Calculated properties

Calculations on Zr_i diffusion in Si2N2O (space group Cmc21, orthorhombic) (path: the lowest for long-range travel along one line, charge +2) with HSE06 (remark: the supercell may bias an open shell's anisotropy; not checked against measurements) yield a ∂Em/∂ε_biax in the (001) plane, tensile strain positive of -88 meV/% and a strain sensitivity of the diffusion (migration) barrier, ∂Em/∂ε, uniaxial stress along [100], tension positive of -13 meV/%.